Computed values

At the a collision-limit estimate on ωB97M(2)//PBE0-D3(BJ) level, the gas-phase reaction [Ge(NH2)2]2 → 2 Ge(NH2)2 (remark: not checked against measurements) shows an upper limit of log10 k∞ (k∞ in s⁻¹) at 200 °C of 10.8 and an upper limit of log10 k∞ (k∞ in s⁻¹) at 300 °C of 12.2.
At the transition-state theory on r²SCAN+rVV10 level, the reaction RuO4 → RuO3* + O* at a full inhibitor layer of ethanol (bound by EtOH → C2H5O* + ½ H2; 4.7 per nm²) on bare Cu(111) surface (lateral cell area 1.48 nm², under 10 Pa of gas) (remark: not checked against measurements; from a constrained structure, not a true saddle; the inhibitors move aside, over an unknown barrier; with estimated vibrations) shows an Arrhenius activation energy at 250 °C, relative to the adsorbed state of 0.24 eV, a log10 of the first-order pre-exponential factor for reaction of the adsorbed species in s⁻¹ at 250 °C of 13.2, a log10 k_fwd (k_fwd in s⁻¹, adsorbed reactant) at 250 °C of 10.8, a log10(k_−1/s⁻¹) for the reverse step at 250 °C of 12.4 and a log10 of the forward turnover frequency in s⁻¹ at 250 °C, neglecting the reverse reaction of 4.3.
According to transition-state theory on ωB97M-V//r²SCAN+rVV10, the reaction Ge2H6(g) + H* → GeH3* + GeH4(g) (exchange with a surface group; the molecule's Ge atom gives one of its own H atoms to the leaving group, and takes the surface's) at a surface Si atom at a step's edge on H-passivated Si(001)-(2×1) with nonrebonded SB step edges (lateral cell area of 4.73 nm²) (remark: not checked against measurements) has a log10 k (s⁻¹) for barrier crossing from the adsorbed state, 800 °C of 5.7 and a log10 k (s⁻¹) for barrier crossing from the adsorbed state, 1000 °C of 6.9.
According to rev-vdW-DF2, CH3N(CH2)CHCH(CH3)O adsorbed on Si-terminated NiSi2(111) has a nearest-neighbour C_ads–Si_surf distance of 2.00 Å, a nearest-neighbour O_ads–Si_surf distance of 1.68 Å, a longest C–N bond in the adsorbed species of 1.46 Å, a longest intra-adsorbate C-C bond length of 1.55 Å and a d(C–O) in the adsorbate of 1.43 Å.
At the rev-vdW-DF2//r²SCAN+rVV10 level, the reaction O-H* + TiCl4 → O-TiCl3* + HCl on methylated a-SiO2 slab modeling SiOCH, bearing 2.8 Si-CH3 groups and 1.4 OH groups per nm² (slab cell with a surface area of 1.45 nm²) (remark: not checked against measurements; one patch of a glass that a learned potential made; the slab may have a lower form) shows a ΔEr for forming the adsorbed products from the non-interacting reactants of -0.49 eV, an energy of the separated products relative to the separated reactants of -0.18 eV and a desorption energy E_des of the gas-phase product of 0.31 eV.
At the RPBE on r²SCAN geometries level, interstitial Si diffusion in molybdenum nitride (Mo2N) (I41/amd) (remark: not checked against measurements; the host's order may not be its lowest; the perfect host can distort, which makes this less sure; the ideal crystal is unstable in this method; a lower, rearranged form of the interstitial may be missing; a lower, disordered structure isn't counted) shows an activation energy for migration within the (001) plane of 1.61 eV, a migration barrier in all three dimensions of 2.05 eV and a solution energy at the highest saddle point, relative to bulk Si of 4.61 eV.
At the r²SCAN+rVV10 level, rock salt AlN with Dy on 16.7% of the cation sites (stress-free, one quasi-random Al40Dy8N48 cell) shows an average Bader charge per Al atom of 2.52 e, an average Bader charge per Dy atom of 1.89 e and an average Bader charge per N atom of -2.41 e.
According to r²SCAN with HSE06 band edges, substitutional Gd (Gd_C) in diamond (C) (remark: not converged with the cell's size; this method missed its lab check on levels) has a ZPL energy for electron capture by the 0 charge state of 2.82 eV, a dFC (electron capture, initial charge state 0) of 0.35 eV, an average vibrational quantum for electron capture by a centre of charge 0 of 67 meV, a classical barrier for nonradiative electron capture in the 0 charge state of 4.43 eV and a full width at half maximum of the emission band at 300 K for electron capture at charge 0 of 0.39 eV.
According to RPBE//rev-vdW-DF2, the reaction cyclo[SiSiSi]* → SiSiSi* on Mo(321) (remark: an adsorbate's atoms are at most weakly bonded to each other; the saddle has no imaginary mode on a rigid slab) has a forward barrier Ea,fwd, referenced to the adsorbed reactant of 0.14 eV.
At the B2GP-PLYP-D3(BJ)//ωB97X-D3(BJ) level, cleavage of the Hf(NH2)–F bond in gas-phase HfF(NH2) (remark: not checked against measurements; the spin-orbit correction may lower a closed shell slightly too much) shows a BDE at 0 K of 6.88 eV.
At the HSE06 ΔSCF on r²SCAN geometries level, the Al–vacancy complex (Al_Si–V_N) in β-Si3N4 (charge +2, on the N site with 3 Si at 1.73 Å, atom: Al with 3 N at 1.76 Å, part of the defect) (remark: such values missed their lab check, which had only other elements) shows an Al 2p XPS chemical shift vs. Al on the Si site (q = -1) of 2.43 eV.
At the r²SCAN-D4//ωB97X-D3(BJ) level, gaseous CH2NH2 (name: aminomethyl radical) (remark: this method's mean absolute error is over its lab check's limit; the ion is at best metastable) shows an adiabatic electron affinity (EA_a) of -0.74 eV.